{"formula": "low-density a-InGaZnO4 (ρ = 4.75 g/cm³)", "case": "Zn atom (neighbours O at 1.96, 2.01, 2.02 and 2.03 Å; nearest metal Zn at 2.80 Å; 5.07 Å from the defect) at an O vacancy holding one H (charge 0; as H on metal; the missing O was bonded to 1 In, 1 Ga and 1 Zn; nearest metals In at 1.8 Å, Zn at 2.0 Å, Ga at 2.3 Å, In at 3.7 Å and Zn at 4.1 Å)", "xc": "r²SCAN", "remark": "not checked against measurements; a learned potential made the glass; the isotropic part lacks core polarization; this form is never the stable one in HSE06", "⁶⁷Zn Fermi contact coupling constant [MHz]": 10.6, "⁶⁷Zn hyperfine principal value (smallest in magnitude) [MHz]": 9.7, "zinc-67 principal hyperfine parameter A of intermediate magnitude [MHz]": 10.1, "principal ⁶⁷Zn hyperfine coupling constant of largest magnitude [MHz]": 12.1}